Calculations on the reaction Ca-O + HF → Ca-F + H-O of one molecule with one Ca-O bond in non-crystalline CaMgSi2O6 (typical Ca–O bond of 2.43 Å, with 7 O around the attacked Ca and 1 Si plus 3 Ca on the leaving O, at angles of 105°, 110° and 117° to the bond, reactant complex) with r2SCAN+rVV10 (remark: a learned potential made the glass; other bonds change too) yield a net charge on the attacked Ca by Bader partitioning of 1.64 e, a leaving O Bader charge of -1.60 e, a Bader effective charge of the F atom originating from the molecule of -0.81 e and a QTAIM charge of the transferred H atom of 0.68 e.